Formula, Space group, System, lab value, Theory, Computed VBM–CBM gap [eV]
(100)-oriented HfMoN surface, "P4/nmm, No. 129", 9.5-Å-thick slab, -, r2SCAN, 0.00
Ca3Mg4, P63/m, "(0001) surface, 10.9 Å film", -, HSE06, 0.00
Rb₂Cd₂OSeS, "P1̄, No. 2", -, -, HSE06, 2.55
HfZr₄Ag, "P4/mmm, No. 123", -, -, r2SCAN+rVV10, 0.00
(112̄0)-oriented Au₂SbTe surface, "R3̄m, No. 166", 8.1-Å-thick slab, -, PBEsol, 0.00
SiC2N4, Pn-3m, -, -, HSE06, 5.59
(101)-oriented Zr₄CoPd surface, "P4/mcc, No. 124", 4.1-Å-thick slab, -, LDA, 0.00
(101̄1)-oriented CuGaSn surface, "R3̄m, No. 166", 11.0-Å-thick slab, -, r2SCAN+rVV10, 0.00
Au₂In₂Bi, "Cmc2₁, No. 36", -, -, PBEsol, 0.00
(112̄0)-oriented Y₂C surface, "P3̄m1, No. 164", 8.9-Å-thick slab, "bulk Y2C (R-3m): band gap 0 eV (metallic, no gap)", HSE06, 0.00
(100)-oriented WMo₂O₆ surface, "P4₂/mnm, No. 136", 9.8-Å-thick slab, -, HSE06, 0.00
Ge₄N₄SO, "Cm, No. 8", -, -, LDA, 2.58